Simulation summary

Compound & Space group & System & Theory & Remark & Result \\
\hline
monoclinic HfO2 & P21/c & Mn on Hf's site, net spin 3 μB at charge 0 and 4 μB at charge -1 & DD-r2SCAN & the host also self-traps holes; such values missed their lab check & PL band width W(0 K) for hole capture by the -1 state 0.53 eV \\
Si & - & Se-Se pair (Se$_\text{Si}$–Se$_\text{Si}$), spin state with total moment 0 μB for defect charge +2 and 1 μB for defect charge +1 & HISS & such values missed their lab check & emission bandwidth at 0 K for electron capture by a center of charge +2 0.05 eV; PL band width W(0 K) for hole capture by the +1 state 0.06 eV \\